DFT results

## Y8Ge5S in I-4, #82
HSEsol results
density of electronic states g(E) within roughly 0.4 eV on either side of the Fermi level: 0.613 states/eV per atom

## Rh2NiGa3 in P4/mmm, Zn substituting for Ga (14-fold site), 1 in 12
r2SCAN+rVV10 results
substitutional energy: 0.02 eV

## TiCo5 in Cmmm, #65
PBEsol+DMFT results
maximum PM-phase persistent d-shell moment: 0.586 Bohr magnetons
max. instantaneous d moment: 1.611 Bohr magnetons
quasiparticle mass enhancement: 1.907

## Mg2CdHg5S8 in I-42m, #121
PET-MAD-S 1.6 (machine-learned potential) results
volume: 25.1 Å^3/atom

## ScSeCl in Pmmn
rVV10 results
polycrystalline shear modulus in the Voigt-Reuss-Hill approximation: 17.10 GPa
E_VRH: 43.62 GPa
Poisson's ratio ν_H in the Hill approximation: 0.276

## MgZrPdZn(110) slab in F-43m, #216, t_film = 9.2 Å
HSE results
density of electronic states g(E) within roughly 0.2 eV on either side of the Fermi level: 0.471 states/eV per atom

## Sc3Co2Zn in P4/mmm
GGA-PBEsol results
theoretical bandgap energy: 0.00 eV

## ilmenite-type ZnGeO3 in R-3, Pt substituting for Zn, 1 in 8
HSE results
unit-cell parameter a: 4.977 Å
c-axis length: 14.08 Å
mean distance between the dopant and its 3 nearest neighbours: 2.158 Å
volume change per atom: 1.870 %

## corundum-type Ti2O3 in R-3c
v2-sregTM results
density of electronic states g(E) within roughly 0.4 eV on either side of the Fermi level: 0.566 states/eV per atom

## BaPdGa in P63/mmc, #194
r²SCAN results
formation energy: -0.63 eV/atom

## Mn4FeNi3Ge4 in Imm2, #44
HSE results
density of electronic states g(E) within roughly 0.4 eV on either side of the Fermi level: 0.232 states/eV per atom
DOS spin polarization near E_F: -10.77 %
largest local spin magnetic moment μ_spin: 3.892 Bohr magnetons

## Cd8TeSe4S3 in Cm
HSE12 results
remark: doubtful: it includes the strain energy of another functional's geometry
ΔH_mix relative to Cd2SeS (Pmc21) and Cd2TeSe (Pmc21): 11.65 meV per atom

## La2NiGa6 in Fm-3m
DFT-LDA results
remark: doubtful: it includes the strain energy of another functional's geometry
formation energy: -0.59 eV/atom

## Ni5Si(10-10) slab in P-62m, #189, t_film = 11.0 Å
SevenNet-0 (machine-learned potential) results
surface energy: 1.86 J/m^2

## Fe2Co3Ni4 in C2/m, #12, Mn_Ni defect (next to 5 Co, 2 Fe and 5 Ni), 1/16 substitution
HISS results
density of electronic states g(E) within roughly 0.4 eV on either side of the Fermi level: 0.221 states/eV per atom
DOS spin polarization near E_F: -20.57 %
total spin magnetic moment of the cell: 64.56 Bohr magnetons
largest local spin magnetic moment μ_spin: 3.941 Bohr magnetons

## Mn2Fe2PdNi3 in P4/mmm, #123
GGA-PBEsol results
magnetic moment per atom: 1.84 μB/atom